Formula & System & Theory & Remark & log10 of the reaction rate per free site in s⁻¹ from the gas phase at 1 Torr and 25 °C & log10 of the reaction rate per free site in s⁻¹ from the gas phase at 1 Torr and 250 °C & log10 of the reaction rate per free site in s⁻¹ from the gas phase at 1 Torr and 600 °C & Decadic logarithm of the barrier-crossing rate constant in s⁻¹ from the adsorbed state at 25 °C \\
\hline
Si(100)-(2×1), with one H on each dimer atom & etch step (*Si)2(*SiH)SiH + HCl(g) → (*Si)2SiHCl + *SiH2 (HCl breaking the Si-Si dimer bond; doped with As; As in place of a subsurface Si, two bonds from the site), 1.18 nm² cell & transition-state theory on r2SCAN+rVV10 & this method missed its lab check on barriers; a state is metallic, and so sensitive to the k-mesh; for very heavy doping, and the dopant's effect is uncertain by about 0.1 eV & -12.4 & -5.4 & -1.4 & -5.6 \\